DFT results

* YSbAt6 [C2]: r2SCAN+rVV10 field gradient Vzz (Y) -0.26 ×10²¹ V/m², field gradient's asymmetry (Y) 0.97, field gradient Vzz (Sb) -1.50 ×10²¹ V/m², field gradient's asymmetry (Sb) 0.33, quadrupole coupling size (Sb) 19.7 MHz, highest NQR line (Sb) 5.78 MHz
* La4CoZn [P21/m]: DFT-r2SCAN energy of formation -0.08 eV/atom